Within rev-vdW-DF2, a (100)-oriented tetragonal LaPd2GaGe surface (P4/nmm) (d_slab = 6.5 Å) is found to have a near-Fermi-level density of states (DOS, window half-width ≈ 0.2 eV) of 0.720 states/eV per atom.
A thin film exposing the (11-20) face of NiAuSnSb (slab thickness of about 10 Å, indexed in the ordered cell, Sn atoms nearest the surface replaced with Pb) was studied in r²SCAN, where its near-Fermi-level density of states (DOS, window half-width ≈ 0.2 eV) equals 0.502 states/eV per atom.
Within LDA, a (10-11)-oriented rhombohedral Sb3Te2 surface (R-3m) (d_slab = 10.9 Å) is found to have a near-Fermi-level density of states (DOS, window half-width ≈ 0.2 eV) of 0.348 states/eV per atom.
Within GGA-PBEsol, a (110)-oriented tetragonal Sc4Zr5 surface (I4/mmm) (d_slab = 20.2 Å) is found to have a near-Fermi-level density of states (DOS, window half-width ≈ 0.2 eV) of 1.494 states/eV per atom.